Task: estimate the r2SCAN meta-GGA result for BiRhSe (space group No. 198) (T/K = 300).
Answer: 100 × F_cubic/F_harmonic at classical thermal displacements 15, four-phonon percentage of the total scattering rate of heat-carrying phonons 3 and coherence contribution to lattice thermal conductivity in percent 1

Q: What does r2SCAN+U and HSE06 give for VP2O7 (space group No. 4)?
A: The elastic stiffness C11 is 185 GPa, the elastic stiffness C12 is 50.7 GPa, the elastic stiffness C13 is 48.6 GPa, the elastic stiffness C22 is 111 GPa, the elastic stiffness C23 is 74.0 GPa and the elastic stiffness C33 is 109 GPa.

Task: estimate the r2SCAN meta-GGA result for SrAl4S7 (space group Pmn21) (at 300 K).
Answer: phonon thermal conductivity (κ_ph) 1.1 W/(m·K), κ_lat without phonon-isotope scattering 1.1 W/(m·K), κ_ph with boundary scattering for 100 nm grains 0.95 W/(m·K), phonon thermal diffusivity 0.69 mm²/s, C_V per unit volume 1.52 MJ/(m³ K) and heat-capacity-weighted anharmonic linewidth (% of frequency) 3.1

Q: What does HSE06 + SOC give for holes in Rb2SeCl6 (space group No. 225)?
A: The Seebeck coefficient (1e+18 cm⁻³ doping, 600 K) is 760 μV/K, the Seebeck coefficient (1e+19 cm⁻³ doping, 600 K) is 561 μV/K, the Seebeck coefficient (1e+20 cm⁻³ doping, 600 K) is 362 μV/K and the Seebeck coefficient (1e+21 cm⁻³ doping, 600 K) is 158 μV/K.